With r2SCAN+rVV10//rev-vdW-DF2, we obtain for the surface reaction MoO2I2_ads → MoO2I_ads + I_ads on Mo(110) with 10.7 × 10¹⁴ cm⁻² of preadsorbed CO (slab area 1.12 × 10⁻¹⁴ cm² per cell) (remark: the same calculation in rev-vdW-DF2 missed its lab check on clean surfaces' barriers; the barrier may be too high, as the path starts above the reactants' lowest state; the saddle has no imaginary mode on a rigid slab; the layer rearranges into a higher form than its reference, and a lower one may exist) an energy of the activated complex relative to the reactant in the gas phase of -0.96 eV and a transition-state energy relative to that on the clean surface, both referenced to the gas phase of 5.66 eV.
Calculations on the surface reaction SiCl4* → SiCl3* + Cl* on silicon-terminated tetragonal WSi2(112) precovered with 4.8 CH3/nm² (slab area 1.24 × 10⁻¹⁴ cm² per cell) with RPBE//rev-vdW-DF2 (remark: only an estimate, as no saddle converged) yield an energy of the activated complex relative to the reactant in the gas phase of 2.45 eV.
Calculations on the surface reaction SiH3Cl(ads) → SiH2Cl(ads) + H(ads) on Co/Si-terminated CoSi(100) initially covered with 8.5 Cl adatoms per nm² (slab area 1.17 × 10⁻¹⁴ cm² per cell) with rev-vdW-DF2 (remark: this method missed its lab check on clean surfaces' barriers; the surface itself rearranges) yield an energy of the activated complex relative to the reactant in the gas phase of 0.58 eV.
With optB88-vdW//rev-vdW-DF2, we obtain for the CH3CH(CH3)OH* → CH3CH(CH3)O* + H* step on iridium(111) carrying 2.5 preadsorbed N,N'-dimethylacetamidinate (Me-amd) ligands per nm² (1.61 nm² cell, Me-amd: N,N'-dimethylacetamidinate) (remark: the same calculation in rev-vdW-DF2 missed its lab check on clean surfaces' barriers; any barrier to entering the layer is left out) an energy of the activated complex relative to the reactant in the gas phase of -0.19 eV.
Calculations on Nb(CH3)3Cl2* → Nb(CH3)2Cl2* + CH3* on Cl-precovered, Si-terminated NbSi2(10-12) (7.8 Cl/nm²) (slab area 1.53 × 10⁻¹⁴ cm² per cell) with RPBE//rev-vdW-DF2 (remark: the layer has a lower arrangement that the search missed; the surface itself rearranges; any barrier to entering the layer is left out; DFT didn't follow the whole path) yield an energy of the activated complex relative to the reactant in the gas phase of 1.65 eV.
Calculations on the step CH3CH2I* → CH3CHI* + H* on p-cymene-precovered Ru(0001) (0.6 p-cymene/nm²) (1.59 nm² cell, cymene: p-cymene) with r2SCAN+rVV10//rev-vdW-DF2 (remark: the same calculation in rev-vdW-DF2 missed its lab check on clean surfaces' barriers; any barrier to entering the layer is left out; only an estimate, as no saddle converged; further bonds break past the saddle; the top lies below the separated reactants or products) yield an energy of the activated complex relative to the reactant in the gas phase of -1.13 eV.
Calculations on Rh(Me-amd)(CO)2* → Rh(CH3NC(CH3)NCH2)(CO)2* + H* over Rh(111) at 7.6 preadsorbed CO per nm² (1.57 nm² cell, Me-amd: N,N'-dimethylacetamidinate) with rev-vdW-DF2 (remark: this method missed its lab check on clean surfaces' barriers; any barrier to entering the layer is left out) yield an energy of the activated complex relative to the reactant in the gas phase of -2.18 eV.
Calculations on the reaction TiCpCl3* → TiCpCl2* + Cl* on Si-terminated C54-TiSi2(111) precovered with 5.1 I per nm² (slab area 1.36 × 10⁻¹⁴ cm² per cell) with rev-vdW-DF2 (remark: this method missed its lab check on clean surfaces' barriers; any barrier to entering the layer is left out) yield an energy of the activated complex relative to the reactant in the gas phase of -0.01 eV.
Calculations on the reaction SiH3CH3* → SiH2CH3* + H* on Si-terminated IrSi(011) (axes b < a < c) precovered with 2.5 CH2CHCH2 per nm² (slab area 1.57 × 10⁻¹⁴ cm² per cell) with r2SCAN+rVV10//rev-vdW-DF2 (remark: the same calculation in rev-vdW-DF2 missed its lab check on clean surfaces' barriers; any barrier to entering the layer is left out) yield an energy of the activated complex relative to the reactant in the gas phase of -0.11 eV.
With rev-vdW-DF2, we obtain for the reaction I2* → 2 I* on Ni/Si-terminated NiSi(111) precovered with 13.0 O per nm² (1.16 nm² cell) (remark: this method missed its lab check on clean surfaces' barriers; the layer has a lower arrangement that the search missed; the surface itself rearranges; counts from the reactant's rearranged layer; the top may be too high, as its layer is in a higher form than the reactant's; may include a further rebuilding of the surface; any barrier to entering the layer is left out; only an estimate, as no saddle converged) an energy of the activated complex relative to the reactant in the gas phase of -0.56 eV.
With optB88-vdW//rev-vdW-DF2, we obtain for the AlH2(acac)* → AlH2* + acac* step on the Al-terminated (100) facet of NiAl (acac: acetylacetonate) (remark: the same calculation in rev-vdW-DF2 missed its lab check) an energy of the activated complex relative to the reactant in the gas phase of -2.86 eV.
Calculations on the reaction NiCp(NO)* → Ni(Cp)* + NO* on Ni-terminated δ-Ni2Si(100) (axes b < a < c) precovered with 3.8 Cl per nm² (slab area 1.05 × 10⁻¹⁴ cm² per cell) with rev-vdW-DF2 (remark: this method missed its lab check on clean surfaces' barriers; the layer rearranges into a higher form than its reference, and a lower one may exist) yield an energy of the activated complex relative to the reactant in the gas phase of -1.98 eV and a transition-state energy relative to that on the clean surface, both referenced to the gas phase of 0.35 eV.
With RPBE//rev-vdW-DF2, we obtain for the reaction Al(C2H5)2(Cp)* → Al(C2H5)2* + (Cp)* on Al-terminated D023-ZrAl3(110) (remark: a reactant or product has no intact minimum) an energy of the activated complex relative to the reactant in the gas phase of 0.39 eV.
With r2SCAN+rVV10//rev-vdW-DF2, we obtain for decomposition of SiH3CH3* to CH3* + SiH3* on t-MoSi2(112) with Si termination and a precoverage of 16.9 Si/nm² (slab area 1.24 × 10⁻¹⁴ cm² per cell) (remark: the same calculation in rev-vdW-DF2 missed its lab check on clean surfaces' barriers; the layer has a lower arrangement that the search missed; the surface itself rearranges; counts from the reactant's rearranged layer; the top may be too high, as its layer is in a higher form than the reactant's) an energy of the activated complex relative to the reactant in the gas phase of 1.09 eV.
Calculations on the reaction RuCl2(CO)3* → RuCl2(CO)2* + CO* on Al-terminated RuAl(100) precovered with 14.9 Al per nm² (1.07 nm² cell) with r2SCAN+rVV10//rev-vdW-DF2 (remark: the same calculation in rev-vdW-DF2 missed its lab check on clean surfaces' barriers; the layer is metastable; only an estimate, as no saddle converged; further bonds break past the saddle) yield an energy of the activated complex relative to the reactant in the gas phase of -4.01 eV and a transition-state energy relative to that on the clean surface, both referenced to the gas phase of -0.10 eV.
Calculations on MoOCl4* dissociation into MoOCl3* and Cl* on Si-terminated Mo3Si(110) with 14.8 preadsorbed H atoms per nm² (slab area 1.35 × 10⁻¹⁴ cm² per cell) with r2SCAN+rVV10//rev-vdW-DF2 (remark: the same calculation in rev-vdW-DF2 missed its lab check on clean surfaces' barriers; the saddle has no imaginary mode on a rigid slab; the layer rearranges into a higher form than its reference, and a lower one may exist; any barrier to entering the layer is left out) yield an energy of the activated complex relative to the reactant in the gas phase of -3.42 eV.
Calculations on the surface reaction CH3CH(CH3)OH_ads → CH3CH(CH2)OH_ads + H_ads on single-crystal Pt(111) with RPBE//rev-vdW-DF2 yield an energy of the activated complex relative to the reactant in the gas phase of 1.19 eV.
With optB88-vdW//rev-vdW-DF2, we obtain for TiBr4* dissociation into TiBr3* and Br* on Al-terminated Al3Ti(110) with 17.1 preadsorbed H atoms per nm² (slab area 1.4 × 10⁻¹⁴ cm² per cell) (remark: the same calculation in rev-vdW-DF2 missed its lab check on clean surfaces' barriers; the layer rearranges into a higher form than its reference, and a lower one may exist; the search may have missed a lower arrangement of the layer; any barrier to entering the layer is left out) an energy of the activated complex relative to the reactant in the gas phase of -0.86 eV.
Calculations on the Co(CH2CHCH2)(CO)3* fragmentation step giving Co(CO)3* + CH2CHCH2* on an Co(0001) slab with r2SCAN+rVV10//rev-vdW-DF2 (remark: the same calculation in rev-vdW-DF2 missed its lab check; its magnetic state may differ from rev-vdW-DF2's; it probably has a faster way to split) yield an energy of the activated complex relative to the reactant in the gas phase of -2.61 eV.
With RPBE//rev-vdW-DF2, we obtain for the reaction ScCp2Cl* → ScCpCl* + (Cp)* on Al/Sc-terminated Al3Sc(111) precovered with 10.3 Sc per nm² (2.03 nm² cell) (remark: the program warned about an electronic state; DFT didn't follow the whole path) an energy of the activated complex relative to the reactant in the gas phase of -0.66 eV.